DFT results

We ran SevenNet-0 (machine-learned potential) on Hf3Pd12Ti [P-3m1] and found that its volume is 16.0 Å^3/atom.
When Ge2Ta2W [P4/mbm] (+1.5% biaxial strain in the (001) plane) is calculated with LDA, the volume is 15.7 Å^3/atom.